r2SCAN meta-GGA predicts that IrPd3 (space group Pm-3m, #221) (remark: doubtful) has a mean Fermi velocity of 3.437 10⁵ m/s. DFT (PBE) gives AsGa5P4 (space group R3m, #160) a formation energy of -0.4 eV per atom. GLLB-SC predicts that O2Ti(B) (biaxially strained by +2.4% in the (001) plane) (remark: doubtful) has a hole mass (harmonic mean over directions) of 4.292 m_e. When unstrained TiO2 (anatase, I41/amd) is measured, the hole mass is 0.8 m_e. DFT (PBEsol) gives C7Si6Ti (space group R3m, #160) (uniaxial [0001] strain of +1.5%) a mean transverse strain of -0.183 %. PBE+D3(BJ) gives RhRu3 (space group Pm-3m, #221) a formation energy of 0.1 eV per atom. DFT-LDA predicts that IrMn (space group P4/mmm, #123) (ε = +3% along [110], all other strain components zero) has a mean distance to the nearest neighbour of 2.571 Å, a shortest distance from Mn to its first shell of neighbours of 2.571 Å and a longest distance from Mn to its first shell of neighbours of 2.646 Å. PET-OMat-S (machine-learned potential) predicts that Cd3Mg4O7 (space group Imm2) (-0.5% uniaxial strain along [010]) has an energy relative to the unstrained cell of 0.110 meV/atom and a uniaxial stress, positive in tension of -0.492 GPa. MACE-MPA-0 (machine-learned potential) predicts that BiGeSbTe4 (space group C2/m, #12) (remark: without LO-TO splitting) has a highest zone-center phonon of 143 cm⁻¹.